Simulation summary

Q: What does optB88-vdW give for monoclinic Sc6As5Se (C2/m)?
A: The average DOS within approximately ±0.4 eV of the Fermi level is 0.232 states/eV per atom.

Q: What does PBEsol give for a (110) slab of orthorhombic MgNi2H3 (Cmce) (9.9 Å film)?
A: The work function Φ is 4.10 eV.

Task: estimate the SOGGA result for Pd substituting for Co (13-fold site) in tetragonal Ti5Co3 (P4/mmm) (1 in 12) (remark: doubtful: the cells may be in different spin or electronic states, so their differences needn't come from the stated change).
Answer: average DOS within approximately ±0.4 eV of the Fermi level 1.066 states/eV per atom, total spin moment per cell 5.029 μB and highest spin magnetic moment among all atomic sites 0.784 μB

Q: What does optPBE-vdW give for tetragonal FeIr4ZnGa2 (P4/mmm)?
A: The average DOS within approximately ±0.4 eV of the Fermi level is 0.435 states/eV per atom, the degree of spin polarisation around EF is -30.87 % and the highest spin magnetic moment among all atomic sites is 3.119 μB.

Q: What does PBEsol give for a neutral C-on-Si antisite defect (3-fold site) in monoclinic ordered Ge0.2Si0.8C (C2) (40-atom cell) (remark: doubtful: the cell isn't fully relaxed)?
A: The calculated largest energy gap near the Fermi level is 0.687 eV and the calculated energy separation between the highest filled and lowest empty states is 0.687 eV.

Q: What does r2SCAN give for a (100) film of Cr4Ru (about 10 Å thick ({210} on the underlying cubic axes), with Mn for the outermost Cr) (remark: doubtful)?
A: The magnetic moment per atom is 0.16 μB/atom.

Q: What does HSE06 give for Y substituting for Sn in Cu2ZnSnSe4 (I-42m) (1 in 4)?
A: The calculated energy separation between the highest filled and lowest empty states is 0.000 eV.

Q: What does HSE06 give for a (10-10) slab of hexagonal Cu5In (P-62m) (4.0 Å film)?
A: The calculated band gap is 0.00 eV.

Q: What does rVV10 give for a neutral B-on-C antisite defect in orthorhombic UB2C (32-atom cell, from the pure elements) (remark: doubtful: it includes the strain energy of another functional's geometry)?
A: The formation energy E_f is 0.83 eV.

Task: estimate the LDA result for a neutral As monovacancy in orthorhombic Ca2MgPAs (Cmc21) (30-atom cell, from the pure elements) (remark: doubtful: it includes the strain energy of another functional's geometry).
Answer: formation energy E_f 4.23 eV

Task: estimate the r2SCAN result for Br substituting for Se (next to 3 Ta) in a sheet of VTaCSe2 (25% Br).
Answer: average DOS within approximately ±0.4 eV of the Fermi level 0.342 states/eV per atom

Q: What does r2SCAN give for a neutral As monovacancy in tetragonal CaCu6As2 (P4/mmm) (36-atom cell)?
A: The average displacement of first-nearest-neighbor atoms away from the defect site is -0.058 Å and the greatest distance moved by any host atom is 0.239 Å.

Task: estimate the r2SCAN result for a (100) slab of monoclinic SrTcO3 (C2/m) (12.2 Å film).
Answer: CBM depth below vacuum 2.95 eV

Task: estimate the r²SCAN+D3(BJ) result for BiSbS2I2 (Pmn21).
Answer: effective mass of electrons 0.36 mₑ

Q: What does r2SCAN give for orthorhombic CdSnAsP (I212121)?
A: The average DOS within approximately ±0.4 eV of the Fermi level is 0.067 states/eV per atom and the ΔE_mix vs. P-4m2 CdSnAs2 and P-4m2 CdSnP2 is 1.840 meV per atom.

Q: What does r2SCAN give for rhombohedral Ca2Pd3Si (R-3m)?
A: The average DOS within approximately ±0.4 eV of the Fermi level is 0.340 states/eV per atom.

Q: What does r2SCAN give for a neutral Ge vacancy in W3MoGe2Si6 (C2/m) (36-atom cell)?
A: The average displacement of first-nearest-neighbor atoms away from the defect site is -0.045 Å and the greatest distance moved by any host atom is 0.174 Å.

Task: estimate the r2SCAN result for Sr substituting for K in triclinic KAuBr6 (P-1) (1 in 4).
Answer: length of lattice vector a 5.173 Å, b-axis lattice constant 7.308 Å, c lattice constant 7.679 Å, doped-site bond distance d_avg, averaged over the 10 nearest neighbours 3.453 Å and relative change in mean atomic volume -1.358 %

Q: What does LDA give for a (010) slab of orthorhombic Cu2NiO3 (Pmmn) (4.7 Å film) (remark: not the ground state; doubtful)?
A: The magnetic moment per atom is 0.03 μB/atom.

Q: What does PBEsol give for the (100) surface of K2PdS2 (Immm) (7.2 Å film)?
A: The calculated band gap is 0.57 eV.

Q: What does r2SCAN give for rhombohedral Sc4SiGe3O14 (R-3m) (remark: doubtful: the cell and its end members may not have kept one structure)?
A: The ΔE_mix vs. Fd-3m Sc2Si2O7 and Fd-3m Sc2Ge2O7 is 1.609 meV per atom.

Q: What does r²SCAN+SOC give for Na substituting for Sr in trigonal Ba3Sr2In4 (P-3m1) (1 in 8)?
A: The average DOS within approximately ±0.4 eV of the Fermi level is 0.725 states/eV per atom.

Task: estimate the HSE06+D3(BJ) result for a nanosheet of monoclinic ordered PtS1.25Te0.75 (Pm) (1 layer).
Answer: calculated direct gap Eg,dir 1.492 eV

Q: What does SevenNet-l3i5 (machine-learned potential) give for hexagonal MoPt3Ni3 (P63/m)?
A: The softest optical mode frequency at q = 0 (negative if unstable) is 57.60 cm-1.

Task: estimate the SevenNet-l3i5 (machine-learned potential) result for a (001) slab of cubic strontium nitride fluoride (Fd-3m) (13.2 Å film).
Answer: surface energy per unit area 0.41 J/m2

Task: estimate the HSE06 result for a (100) slab of monoclinic TlCu3Se2 (C2/m) (13.8 Å film).
Answer: calculated direct gap Eg,dir 1.028 eV

Task: estimate the r²SCAN+SOC result for the (100) surface of Rh2PtIn (I4/mmm) (4.0 Å film) (remark: doubtful: it includes the strain energy of another functional's geometry).
Answer: surface energy per unit area 1.73 J/m2

Q: What does LDA give for the (101) surface of Ti4VGe3 (I4/mcm) (6.6 Å film) (remark: doubtful: it includes the strain energy of another functional's geometry)?
A: The surface energy per unit area is 2.23 J/m2.

Q: What does SevenNet-l3i5 (machine-learned potential) give for monoclinic VFe2Pt2 (C2/m) (remark: doubtful: it relaxed to a cell whose proportions differ from the given one's by over 8%; without LO-TO splitting)?
A: The highest phonon wavenumber at q = 0 (without LO–TO splitting) is 272 cm-1.

Task: estimate the r2SCAN result for Al8Sb3P5 (C2).
Answer: calculated band gap 0.97 eV

Task: estimate the HISS result for tetragonal Fr2AgAuCl6 (I4/mmm).
Answer: effective mass of electrons 0.98 mₑ

Task: estimate the r2SCAN result for a (100) slab of monoclinic Co2Pt2Ni3 (C2/m) (12.0 Å film).
Answer: magnetic moment per atom 1.01 μB/atom